Simulation summary

Compound	Space group	Case	Functional	Remark	Result
GaAs	F-43m	Si on As's site at the Ga core of the 30° Shockley partial, Burgers vector 1/6⟨112⟩, line along ⟨110⟩, glide plane (111), core structure: glide set, with its core atoms paired along the line, one defect per 16.0 Å of line	HSE06 on r²SCAN geometries	the same calculation in r2SCAN missed its lab check in Si; only the best place tried, as it's hardly bound or is repelled; includes the potential of a charged line, which depends on the cell	defect–dislocation binding energy at midgap E$_{F}$, q = +1 at the core and q = -1 in the bulk, positive for attraction 0.03 eV
Si	Fd-3m	interstitial B at the 90° Shockley partial, Burgers vector 1/6⟨112⟩, line along ⟨110⟩, glide plane (111), core structure: glide set, with the single-period reconstruction, one defect per 15.4 Å of line	HSE06 on r²SCAN geometries	the same calculation in r2SCAN missed its lab check	defect–dislocation binding energy at midgap E$_{F}$, q = 0 at the core and q = +1 in the bulk, positive for attraction 2.03 eV; defect–dislocation binding energy for q = +1, positive for attraction 1.61 eV; defect–dislocation binding energy for q = -1, positive for attraction 2.59 eV
SiC	P63mc	S on C's site at the Si core of the basal 90° Shockley partial, 4H polytype, Burgers vector 1/3⟨1-100⟩, line along ⟨11-20⟩, glide plane (0001), core structure: glide set, with the double-period reconstruction, one defect per 12.3 Å of line	HSE06 on r²SCAN geometries	the same calculation in r2SCAN missed its lab check in Si	defect–dislocation binding energy for q = +2, positive for attraction 1.28 eV; defect–dislocation binding energy for q = +1, positive for attraction 1.33 eV; defect–dislocation binding energy for q = 0, positive for attraction 1.59 eV